{"formula": "1,3-CHD/Ir(211)", "case": "chd: 1,3-cyclohexadiene", "xc": "detailed balance with unit sticking on r2SCAN+rVV10//rev-vdW-DF2", "remark": "the same calculation in rev-vdW-DF2 missed its lab check on binding energies", "log10(kd/s⁻¹) for desorption at 200 °C": -22.6, "log10(kd/s⁻¹) for desorption at 300 °C": -15.5, "log10(kd/s⁻¹) for desorption at 400 °C": -10.5}
{"formula": "SiH₂I₂ on Co/Si-terminated CoSi₂(110)", "xc": "detailed balance with unit sticking on rev-vdW-DF2", "remark": "this method missed its lab check on binding energies", "log10(kd/s⁻¹) for desorption at 200 °C": 7.3, "log10(kd/s⁻¹) for desorption at 300 °C": 8.9, "log10(kd/s⁻¹) for desorption at 400 °C": 10.0}
{"formula": "CH₂CO on δ-Ni₂Si(100), Ni-terminated, in the b < a < c axis setting", "xc": "detailed balance with unit sticking on RPBE//rev-vdW-DF2", "remark": "the same calculation in rev-vdW-DF2 missed its lab check on binding energies", "log10(kd/s⁻¹) for desorption at 200 °C": 10.8, "log10(kd/s⁻¹) for desorption at 300 °C": 11.9, "log10(kd/s⁻¹) for desorption at 400 °C": 12.6}
{"formula": "AlCl₂F on Al-terminated γ-TiAl(110)", "xc": "detailed balance with unit sticking on rev-vdW-DF2", "remark": "this method missed its lab check on binding energies", "log10(kd/s⁻¹) for desorption at 200 °C": -4.7, "log10(kd/s⁻¹) for desorption at 300 °C": -1.0, "log10(kd/s⁻¹) for desorption at 400 °C": 1.7}
{"formula": "CH3NH2 adsorbed on Si-terminated TaSi2(10-12)", "xc": "detailed balance with unit sticking on rev-vdW-DF2", "remark": "this method missed its lab check on binding energies", "log10(kd/s⁻¹) for desorption at 200 °C": 6.8, "log10(kd/s⁻¹) for desorption at 300 °C": 8.5, "log10(kd/s⁻¹) for desorption at 400 °C": 9.7}
{"formula": "HCl adsorbed on Ru/Si-terminated CsCl-type RuSi(110)", "xc": "detailed balance with unit sticking on optB88-vdW//rev-vdW-DF2", "remark": "the same calculation in rev-vdW-DF2 missed its lab check on binding energies", "log10(kd/s⁻¹) for desorption at 200 °C": 11.9, "log10(kd/s⁻¹) for desorption at 300 °C": 12.2, "log10(kd/s⁻¹) for desorption at 400 °C": 12.4}
{"formula": "CH₃NH₂ on Si-terminated hexagonal MoSi₂(101̄1)", "xc": "detailed balance with unit sticking on optB88-vdW//rev-vdW-DF2", "remark": "the same calculation in rev-vdW-DF2 missed its lab check on binding energies", "log10(kd/s⁻¹) for desorption at 200 °C": 4.6, "log10(kd/s⁻¹) for desorption at 300 °C": 6.7, "log10(kd/s⁻¹) for desorption at 400 °C": 8.2}
{"formula": "adsorbed MoF₃ on Mo(321)", "xc": "detailed balance with unit sticking on RPBE//rev-vdW-DF2", "remark": "the same calculation in rev-vdW-DF2 missed its lab check on binding energies; some starts fell apart, so it may be short-lived", "log10(kd/s⁻¹) for desorption at 200 °C": -21.1, "log10(kd/s⁻¹) for desorption at 300 °C": -14.3, "log10(kd/s⁻¹) for desorption at 400 °C": -9.6}
{"formula": "Ru(Me-amd)2(CO)2 adsorbed on Ru(10-15)", "case": "Me-amd: N,N'-dimethylacetamidinate", "xc": "detailed balance with unit sticking on rev-vdW-DF2", "remark": "this method missed its lab check on binding energies; some starts fell apart, so it may be short-lived", "log10(kd/s⁻¹) for desorption at 200 °C": -35.1, "log10(kd/s⁻¹) for desorption at 300 °C": -24.6, "log10(kd/s⁻¹) for desorption at 400 °C": -17.2}
{"formula": "Al-terminated Al₃Ti(110) with an adsorbed I atom", "xc": "detailed balance with unit sticking on rev-vdW-DF2", "remark": "this method missed its lab check on binding energies", "log10(kd/s⁻¹) for desorption at 200 °C": -14.6, "log10(kd/s⁻¹) for desorption at 300 °C": -9.7, "log10(kd/s⁻¹) for desorption at 400 °C": -6.2}
{"formula": "Al(iPr-amd)Cl2 adsorbed on Al/Co-terminated CoAl(110)", "case": "iPr-amd: N,N'-diisopropylacetamidinate", "xc": "detailed balance with unit sticking on rev-vdW-DF2", "remark": "this method missed its lab check on binding energies; the program warned about an electronic state", "log10(kd/s⁻¹) for desorption at 200 °C": 3.5, "log10(kd/s⁻¹) for desorption at 300 °C": 6.5, "log10(kd/s⁻¹) for desorption at 400 °C": 8.5}
{"formula": "H₂O on Al/Ir-terminated IrAl(110)", "xc": "detailed balance with unit sticking on rev-vdW-DF2", "remark": "this method missed its lab check on binding energies", "log10(kd/s⁻¹) for desorption at 200 °C": 9.5, "log10(kd/s⁻¹) for desorption at 300 °C": 10.4, "log10(kd/s⁻¹) for desorption at 400 °C": 11.1}
{"formula": "H2O adsorbed on Cu(111)", "xc": "detailed balance with unit sticking on rev-vdW-DF2", "remark": "this method missed its lab check on binding energies", "log10(kd/s⁻¹) for desorption at 200 °C": 11.7, "log10(kd/s⁻¹) for desorption at 300 °C": 12.1, "log10(kd/s⁻¹) for desorption at 400 °C": 12.3}
{"formula": "H₂O adsorbed on Si-terminated IrSi(011) (axes b < a < c)", "xc": "detailed balance with unit sticking on rev-vdW-DF2", "remark": "this method missed its lab check on binding energies", "log10(kd/s⁻¹) for desorption at 200 °C": 8.5, "log10(kd/s⁻¹) for desorption at 300 °C": 9.6, "log10(kd/s⁻¹) for desorption at 400 °C": 10.4}
{"formula": "cyclo[CH2CH2CH2CHCH] adsorbed on Ni/Si-terminated NiSi(010) (axes b < a < c)", "xc": "detailed balance with unit sticking on r2SCAN+rVV10//rev-vdW-DF2", "remark": "the same calculation in rev-vdW-DF2 missed its lab check on binding energies", "log10(kd/s⁻¹) for desorption at 200 °C": -5.8, "log10(kd/s⁻¹) for desorption at 300 °C": -1.6, "log10(kd/s⁻¹) for desorption at 400 °C": 1.3}
{"formula": "Ti(N(CH3)2)4 adsorbed on Si-terminated C49-TiSi2(021) (axes a < c < b)", "xc": "detailed balance with unit sticking on optB88-vdW//rev-vdW-DF2", "remark": "the same calculation in rev-vdW-DF2 missed its lab check on binding energies", "log10(kd/s⁻¹) for desorption at 200 °C": 5.8, "log10(kd/s⁻¹) for desorption at 300 °C": 8.8, "log10(kd/s⁻¹) for desorption at 400 °C": 11.0}
{"formula": "C₂H₆ on Al/Ni-terminated NiAl(110)", "xc": "detailed balance with unit sticking on optB88-vdW//rev-vdW-DF2", "remark": "the same calculation in rev-vdW-DF2 missed its lab check on binding energies", "log10(kd/s⁻¹) for desorption at 200 °C": 11.5, "log10(kd/s⁻¹) for desorption at 300 °C": 11.8, "log10(kd/s⁻¹) for desorption at 400 °C": 12.0}
{"formula": "cod adsorbed on Rh(111)", "case": "cod: 1,5-cyclooctadiene", "xc": "detailed balance with unit sticking on rev-vdW-DF2", "remark": "this method missed its lab check on binding energies", "log10(kd/s⁻¹) for desorption at 200 °C": -3.5, "log10(kd/s⁻¹) for desorption at 300 °C": 0.4, "log10(kd/s⁻¹) for desorption at 400 °C": 3.1}
{"formula": "Si₂H₆(ads) on Si-terminated WSi₂(112), tetragonal phase", "xc": "detailed balance with unit sticking on r2SCAN+rVV10//rev-vdW-DF2", "remark": "the same calculation in rev-vdW-DF2 missed its lab check on binding energies", "log10(kd/s⁻¹) for desorption at 200 °C": 11.5, "log10(kd/s⁻¹) for desorption at 300 °C": 12.0, "log10(kd/s⁻¹) for desorption at 400 °C": 12.4}
{"formula": "SiCl₃CH₃ adsorbed on Si-terminated PtSi(011) (axes b < a < c)", "xc": "detailed balance with unit sticking on r2SCAN+rVV10//rev-vdW-DF2", "remark": "the same calculation in rev-vdW-DF2 missed its lab check on binding energies", "log10(kd/s⁻¹) for desorption at 200 °C": 11.9, "log10(kd/s⁻¹) for desorption at 300 °C": 12.5, "log10(kd/s⁻¹) for desorption at 400 °C": 13.0}
{"formula": "Al(N(CH₃)₂)Cl₂ adspecies on the Al-terminated (110) surface of Al₃Ta", "xc": "detailed balance with unit sticking on optB88-vdW//rev-vdW-DF2", "remark": "the same calculation in rev-vdW-DF2 missed its lab check on binding energies", "log10(kd/s⁻¹) for desorption at 200 °C": -10.1, "log10(kd/s⁻¹) for desorption at 300 °C": -5.2, "log10(kd/s⁻¹) for desorption at 400 °C": -1.7}
{"formula": "SiH₃F on Co/Si-terminated CoSi(100)", "xc": "detailed balance with unit sticking on r2SCAN+rVV10//rev-vdW-DF2", "remark": "the same calculation in rev-vdW-DF2 missed its lab check on binding energies; some starts fell apart, so it may be short-lived; the slab's lower magnetic state isn't used", "log10(kd/s⁻¹) for desorption at 200 °C": 1.8, "log10(kd/s⁻¹) for desorption at 300 °C": 4.2, "log10(kd/s⁻¹) for desorption at 400 °C": 5.9}
{"formula": "MoO₂Cl on Si-terminated Mo₃Si(110)", "xc": "detailed balance with unit sticking on rev-vdW-DF2", "remark": "this method missed its lab check on binding energies", "log10(kd/s⁻¹) for desorption at 200 °C": -26.2, "log10(kd/s⁻¹) for desorption at 300 °C": -18.4, "log10(kd/s⁻¹) for desorption at 400 °C": -12.9}
{"formula": "Si(CH3)3(N(CH3)2) adsorbed on W(110)", "xc": "detailed balance with unit sticking on optB88-vdW//rev-vdW-DF2", "remark": "the same calculation in rev-vdW-DF2 missed its lab check on binding energies", "log10(kd/s⁻¹) for desorption at 200 °C": 6.5, "log10(kd/s⁻¹) for desorption at 300 °C": 8.6, "log10(kd/s⁻¹) for desorption at 400 °C": 10.0}